Simulation summary

In-Ga-Zn oxide (amorphous, 2:1:2 metal atomic ratio), Zn atom (bonded to 3 O; to 4 O without the defect; 2.34 Å from the defect) at an O vacancy holding two H (charge +2; as one H on metal and a hydroxyl; the missing O was bonded to 2 In and 1 Zn; nearest metals In at 1.8 Å, Zn at 2.5 Å, Zn at 2.7 Å, In at 2.8 Å and Zn at 3.2 Å); r2SCAN (remark: not checked against measurements; a learned potential made the glass; the structure isn't a minimum in HSE06; includes a lasting rearrangement of the glass; without the cell's charged background, about 0.2 eV higher per unit of positive charge; with the core hole its sign may differ); Zn 1s binding energy shift in the initial-state approximation, relative to the Zn mean in the pristine film: 0.50 eV; initial-state zinc 1s core-electron binding energy minus that of the same atom without the defect: 0.57 eV
gallium zinc oxide (amorphous, 2 Ga per 1 Zn), Ga atom (bonded to 4 O; 2.71 Å from the defect) at an O vacancy holding one H (charge +1; as H on metal; the missing O was bonded to 3 Ga; nearest metals Ga at 1.6 Å, Ga at 2.2 Å, Ga at 2.7 Å, Zn at 3.2 Å and Ga at 3.5 Å); LAK on r²SCAN geometries (remark: such values missed their lab check; a learned potential made the glass); NQCC C_Q for Ga-71: 41.7 MHz
In-Ga-Zn oxide (amorphous, 3:2:1 metal atomic ratio), O atom (bonded to 2 In, 1 Ga and 1 Zn; to 1 In, 1 Ga and 1 Zn without the defect; 3.67 Å from the defect) at interstitial H (charge +1; as a hydroxyl; nearest metals Ga at 2.5 Å, In at 2.7 Å, Zn at 2.8 Å, Ga at 3.1 Å and In at 3.1 Å); HSE06 on r²SCAN geometries (remark: such values missed their lab check; a learned potential made the glass; includes a lasting rearrangement of the glass); ¹⁷O quadrupolar coupling constant C_Q: 2.06 MHz
gaseous NbHCp(OH)(CO)3; ωB97X-D3(BJ); molecular dipole moment: 3.56 D